Calculated properties

LAK on r2SCAN geometries predicts that a Zn atom (bonded to 4 O; 3.35 Å from the defect) at an O vacancy holding two H (charge 0; as two H on metals; the missing O was bonded to 2 In and 2 Zn; nearest metals Zn at 1.8 Å, Zn at 2.0 Å, In at 2.2 Å, Ga at 3.4 Å and Ga at 3.5 Å) in InGaZnO₄ quenched into the amorphous state at 270 K ps⁻¹ (remark: such values missed their lab check; a learned potential made the glass; includes a lasting rearrangement of the glass) has a ⁶⁷Zn C_Q of 25.5 MHz.